When amorphous Hf0.6Ti0.4O1.45N0.36 on monolayer MoS2 is calculated with r2SCAN (remark: a learned potential made the glass; this method failed its lab check), the insulator density is 7.162 g/cm³ and the insulator's optical permittivity is 5.136.